* amorphous SiO2 with 4.1 OH per nm², surface O atom (bonded to H and Si, and to Hf of the adsorbate; 0.6 Å below the adsorbate-free surface's top heavy atom) beside intact adsorbed Hf(OEt)4, coverage 0.34 per nm²: PBEsol ΔSCF on r2SCAN+rVV10 geometries (remark: its lab check passed, but had no case like this; one small patch, and a learned potential made the glass; the surface is metastable, as it has a lower form; at best metastable, as a reacted form is lower) E$_B$(O 1s) (adsorbate-free surface E$_{vac}$ = 0, calibrated to one experimental line) 539.28 eV, O 1s BE shift from the substrate signal 1.12 eV
* wurtzite GaN (P63mc), Li on Ga's site next to S on N's site, net spin 1 μB at charge 0 and 0 μB at charge -1: DD-r2SCAN + one-dimensional multiphonon theory with HSE06 coupling (remark: the carrier changes its orbital on the way; from an extrapolated curve; near or past the s-wave limit, so it only shows fast capture; such values missed their lab check badly, and real capture can be far faster) hole capture cross section by direct multiphonon emission at 300 K for the defect in charge state -1 1.3e-13 cm²
* clean Ta(110), surface Ta atom (bonded to H and 10 Ta, and to 2 C of the adsorbate; 0.1 Å above the adsorbate-free surface's top heavy atom) beside reacted ZnEt2 (split into C2H5Zn (on Ta) and C2H5 (on Ta)), adsorbed at an areal density of 0.81/nm²: RPBE ΔSCF on r2SCAN+rVV10 geometries (remark: its lab check passed, but had no case like this; other products may be lower) BE(Ta 4f7/2) relative to the Fermi edge with single-line experimental calibration 22.09 eV, Ta 4f7/2 BE shift from the substrate signal 0.53 eV
* MoOCl$_3$ on Cl-precovered Mo(110) (8.0 Cl/nm²), supercell area of 1.12 nm²: r2SCAN+rVV10//rev-vdW-DF2 (remark: the same calculation in rev-vdW-DF2 missed its lab check on clean surfaces; the layer rearranges into a higher form than its reference, and a lower one may exist) adsorbate binding energy (negative = attractive) -1.04 eV
* ordered AlSb$_{0.125}$As$_{0.875}$ (F$\bar{4}$3m), substitutional hafnium on the aluminum site (Hf$_{Al}$), site 16e of an ordered alloy, 4 As neighbours, ⟨d⟩ = 2.48 Å: r2SCAN with HSE06 band edges (remark: a further charge may be stable; this method missed its lab check) highest thermodynamically stable charge state 1 e, lower limit of the stable charge states 0.00 e
* monoclinic Ga$_2$O$_3$, iron–zinc defect pair (Fe$_{Ga}$–Zn$_{Ga}$), charge +2, spin 3, on the Ga site with 4 O at a mean 1.84 Å and the Ga site with 6 O at a mean 2.00 Å, about C1 symmetry: DD-PBE0 on HSE06 geometries (remark: the ground state is unsure) net unpaired spin on all iron atoms combined 3.63 electrons, net unpaired spin on all gallium atoms combined -0.01 electrons, net unpaired spin on all oxygen atoms combined 2.38 electrons, net unpaired spin on all zinc atoms combined 0.01 electrons
* silicon outdiffusion at the iridium (111) surface, silicon at 1.7 atoms/nm², subsurface-to-surface, from the lowest-energy site 2.15–4.3 Å deep to the lowest-energy surface site: RPBE on rescaled rev-vdW-DF2 geometries (remark: not checked against measurements; metastable, as a structure with a displaced host atom lies over 1 eV lower; the saddle leads to a state with a displaced host atom; not the effective barrier, as the route passes a lower minimum that would trap the atom) energy of the saddle point relative to the starting site, without zero-point energy 0.03 eV
* single W adatom on Au-substituted Ru(0001) (Au in 1/4 of the top layer): RPBE (remark: the same calculation in r2SCAN+rVV10 missed its lab check on metal adatoms; the added element's arrangement is assumed) E$_{ad}$, free-atom reference (negative for exothermic adsorption) -6.406 eV
* gaseous Fe(C6H6)(C4H6), name: (benzene)(butadiene)iron: ωB97M-V//ωB97X-D3(BJ) positive-ion energy change on relaxing from the neutral's geometry -0.55 eV
* a (110) superlattice of perovskite SrTiO3 and SrZrO3, 1 and 3 cation planes in turn, stress-free, space group P21, pseudocubic axes a ≤ b: PBEsol (remark: the same calculation in PBEsol on the r2SCAN+rVV10 structure missed its lab check) electronic contribution to the permittivity along a 4.93, b-axis optical permittivity 4.92, ε$_∞$ along c 4.75
* reaction Si2Cl6* → 2 SiCl3* on Ni/Si-terminated NiSi(111) precovered with 1.9 Me-amd per nm², 1.54 nm² cell, Me-amd: N,N'-dimethylacetamidinate: rev-vdW-DF2 (remark: this method missed its lab check on clean surfaces' barriers; the search may have missed a lower arrangement of the layer; only an estimate, as no saddle converged) reaction barrier measured from the adsorbed reactant 0.69 eV, energy of the activated complex relative to the reactant in the gas phase 0.02 eV
* SiHCl$_3$* → SiCl$_3$* + H* on F-precovered, Si-terminated tetragonal MoSi$_2$(112) (14.5 F/nm²), supercell area of 1.24 nm²: r2SCAN+rVV10//rev-vdW-DF2 (remark: the same calculation in rev-vdW-DF2 missed its lab check on clean surfaces' barriers; the layer has a lower arrangement that the search missed; the surface itself rearranges; the layer rearranges into a higher form than its reference, and a lower one may exist; may include a further rebuilding of the surface) energy of the activated complex relative to the reactant in the gas phase 1.17 eV, ΔE$_{TS}$ relative to the clean surface (gas-phase reference for both) 0.99 eV
* diamond cubic Si (Fd-3m), As on Si's site next to interstitial Si, net spin 1 μB at charge 0 and 0 μB at charge -1: DD-r2SCAN (remark: it has rearranged away from the named sites) mass-weighted displacement ΔQ between charge states 0 and -1 5.57 amu^½ Å, ΔR$_{max}$ between charge states 0 and -1 0.61 Å
* intermetallic Ni$_3$Sn$_4$ (C2/m), Ni$_3$Sn$_4$ structure type (b < c < a, β = 105°), uniaxial-stress tensile loading along [100]: r²SCAN elastic modulus E in the small-strain limit 152 GPa
* amorphous InGaO_x (In/Ga = 3/1), In atom (neighbours O at 2.09, 2.09, 2.15, 2.17 and 2.19 Å; H at 1.92 Å; nearest metal In at 3.02 Å; 1.92 Å from the defect) at interstitial H (charge -1; as H on metal; nearest metals In at 1.9 Å, In at 1.9 Å, In at 2.4 Å, In at 3.1 Å and In at 3.2 Å): LAK on r2SCAN geometries (remark: such values missed their lab check, which had only other elements; a learned potential made the glass; usually not the lowest form at this charge) quadrupole coupling constant C_Q of ¹¹⁵In -141 MHz, electric-field-gradient (EFG) asymmetry η 0.54
* fluorinated monoclinic ZrO2(-111), with 18.0 F per nm², reaction Zr* + 4 F* + DME(g) → Zr vacancy + ZrF4(DME)(g) (DME = 1,2-dimethoxyethane) at a top Zr atom (originally bonded to 6 F; already out on the surface, 6.4 Å from its lattice site), in a rebuilt form of the surface, 1.33 nm² cell: rev-vdW-DF2//r2SCAN+rVV10 (remark: not checked against measurements; the surface has many rebuilt forms, and lower ones may exist; the surface is metastable, as it has a lower form) energy change of the overall reaction per etched atom 0.83 eV
* NiSi2 (Fm-3m), dissolved Sc, rich limits set by the pure elements or spontaneous vacancies, ignoring other compounds: PBEsol on r2SCAN geometries (remark: the same calculation in r2SCAN missed its lab check; this route is in doubt) equilibrium activation energy Q for diffusion via Ni vacancies in the Ni-rich limit, measured from its lowest-energy site 8.13 eV, activation energy for Ni-vacancy-mediated diffusion at equilibrium under Si-rich conditions, referenced to the most stable site 4.74 eV
* hydroxylated w-ZnO(0001) with a bridging OH coverage of 5.6 nm⁻², O atom (in C2H7InNO; bonded to H and In) of the adsorbed product of the step O-In(NMe2)2* + H2O → O-In(NMe2)(OH)* + HNMe2 (earlier: In(NMe2)3 monomer binds at O-H and loses NMe2 as HNMe2), adsorbed at an areal density of 0.92/nm²: HSE06 ΔSCF on r2SCAN+rVV10 geometries (remark: not checked against measurements; the slab has an unscreened polarization field; the product may have lower forms) O 1s CLS relative to O coordinated to 2 H in an isolated H$_2$O molecule -5.82 eV
* rutile GeO2 (P42/mnm), F on O's site next to a vacancy of O, charge 0, spin 1/2, about C2v symmetry, nucleus: O with 3 Ge at 1.84 to 1.99 Å, 1.99 Å from the atom with the most spin, mean of 4 alike: DD-PBE0 on HSE06 geometries ¹⁷O hyperfine coupling (A$_{xx}$ + A$_{yy}$ + A$_{zz}$)/3 -70.2 MHz, A$_{dip}$(¹⁷O) (A∥ = A$_{iso}$ + 2A_dip) -7.43 MHz, ¹⁷O quadrupole coupling constant 7.49 MHz, integrated spin magnetization in the atom's Voronoi volume 0.048 electrons
* amorphous In-Ga-Zn oxide (In:Ga:Zn = 1:1:2), Zn atom (bonded to 4 O; 3.83 Å from the defect) at an O vacancy (charge +2; the missing O was bonded to 2 In and 2 Zn; nearest metals Zn at 1.8 Å, In at 2.3 Å, In at 2.3 Å, Zn at 2.8 Å and Ga at 3.3 Å): HSE06 on r2SCAN geometries (remark: such values missed their lab check; a learned potential made the glass) ⁶⁷Zn NQCC (C_Q) 6.5 MHz
* six-coordinate site of α-AlF$_3$(01$\bar{1}$2), reaction Al(NH2)* + F* + NH3(g) → Al(NH2)2* + HF(g) at a top Al atom (originally bonded to 6 F), 1.92 nm² supercell: rev-vdW-DF2//r2SCAN+rVV10 (remark: not checked against measurements) energy of reaction for ligand uptake 0.50 eV
* clean Nb(110), ordered monolayer of the carboxylic acid C13H26O2 (R-COOH → RCOO* + ½ H2, R = dodecyl), 3.72 molecules/nm², 2 per cell: r2SCAN+rVV10 on rev-vdW-DF2 geometries (remark: not checked against measurements) bare-substrate work function 4.66 eV
* first transition state in the aqueous cleavage of the Si-Si bond of Si(OH)-Si across the dimer of a nine-atom cage cut from Si(100) and capped with H (a cluster model of silicon) by F⁻, 3 further explicit waters, etchant at 1 mol/L, associative path; at this point: Si-F forms: ωB97M-V/SMD//B3LYP-D4 IAO atomic charge at the Si centre 0.72 e, IAO partial charge of the leaving silicon atom 0.00 e, bond order (Wiberg) of the nascent Si–F bond 0.20
* alpha-Al$_2$O$_3$ (R$\bar{3}$c), germanium–yttrium defect pair (Ge$_{Al}$–Y$_{Al}$), charge 0, spin 1/2, about C3 symmetry, nucleus: O with 4 Al at 1.86 to 2.00 Å, 4.73 Å from the atom with the most spin, mean of 3 alike: HSE06 (remark: this charge is never the stable one) oxygen-17 hyperfine interaction tensor eigenvalue closest to zero -3.48 MHz, principal component of A(¹⁷O) with the second-largest magnitude -3.48 MHz, oxygen-17 hyperfine interaction tensor eigenvalue farthest from zero -5.24 MHz, core spin-polarisation contribution to A$_{iso}$(¹⁷O) 0.35 MHz
* monoclinic HfO$_2$, barium–copper defect pair (Ba$_{Hf}$–Cu$_{i}$), ground-state configuration in each charge state: HSE06 (remark: the supercell may bias an open shell's anisotropy; not checked against measurements) dE_f/dε for biaxial strain in the (001) plane, tension positive, q = 0 -501 meV/%, slope of defect formation energy vs. axial tensile strain, uniaxial stress in the [100] direction, q = 0 -241 meV/%
* hexagonal La$_2$O$_3$ (P$\bar{3}$m1), nitrogen–yttrium defect pair (N$_{O}$–Y$_{La}$), charge 0, spin 1/2, on the O site with 6 La at a mean 2.73 Å, about Cs symmetry, nucleus: O with 4 La at 2.36 to 2.40 Å, 3.1 Å from the atom with the most spin: DD-PBE0 on HSE06 geometries ¹⁷O hyperfine coupling (A$_{xx}$ + A$_{yy}$ + A$_{zz}$)/3 -1.24 MHz, A$_{dip}$(¹⁷O) (A∥ = A$_{iso}$ + 2A_dip) -1.72 MHz, ¹⁷O quadrupole coupling constant -0.20 MHz, integrated spin magnetization in the atom's Voronoi volume 0.011 electrons
* reaction [Au(NH$_2$OH)(H$_2$O)]⁺ + NH$_2$OH ⇌ [Au(NH$_2$OH)$_2$]⁺ + H$_2$O in aqueous solution, ligand, in any protonation state: hydroxylamine: r2SCAN-D4/SMD//B3LYP-D4 with no outer waters (remark: the same calculation in ωB97M-V/SMD missed its lab check; the method's mean absolute error on like measurements is 10.1 log units) log10 of the stability constant at 25 °C 10.2
* cubic Y2O3 (Ia-3), Co on Y's site, charge +2, spin 3, on the Y site with 6 O at a mean 2.28 Å, about C1 symmetry: HSE06 (remark: a lower, rearranged state exists) net unpaired spin on all cobalt atoms combined 3.31 electrons, net unpaired spin on all oxygen atoms combined 2.69 electrons, net unpaired spin on all yttrium atoms combined 0.01 electrons
* GaAl3P4 (P-43m), Sc on Ga's site, an ordered alloy, with the pure elements as reservoirs: rev-vdW-DF2 with HSE06 band edges (remark: not checked against measurements) formation energy ΔE$_f$ with the Fermi level at the center of the bandgap -0.55 eV, lowest-formation-energy charge state at midgap 0.00 e
* gas-phase ligand-exchange reaction WHCl$_4$ + BH$_3$ → WH$_2$Cl$_3$ + BH$_2$Cl: ωB97X-D3(BJ) internuclear separation of the reacting W–Cl bond in the first reactant 2.25 Å, Mayer's bond order for the reacting tungsten-chlorine bond in the first-listed reactant 1.18, atomic charge of W in the first reactant from Hirshfeld population analysis 0.49 e, B–H bond length (reacting bond, second reactant) 1.20 Å, Mayer bond order of the second reactant's reacting boron–hydrogen bond 0.98, Hirshfeld atomic charge q(B) in the second reactant 0.18 e
* Mg_5 cluster on β-Si$_3$N$_4$(10$\bar{1}$0) with 4.5 NH$_2$ and 4.5 NH groups per nm², lowest-energy isomer identified, without surface reaction: rev-vdW-DF2 (remark: the same calculation in r2SCAN+rVV10 missed its lab check; may include a change of the surface itself) E_(N−1) + E$_1$ − E$_N$ (adsorbed clusters and isolated adatom) 0.37 eV
* the reaction Al(Me-amd)(C2H5)* → Al(Me-amd)* + C2H5* on Al/Ru-terminated RuAl(110), Me-amd: N,N'-dimethylacetamidinate: r2SCAN+rVV10//rev-vdW-DF2 (remark: the same calculation in rev-vdW-DF2 missed its lab check; the slab's lower magnetic state isn't used) reaction barrier measured from the adsorbed reactant 0.17 eV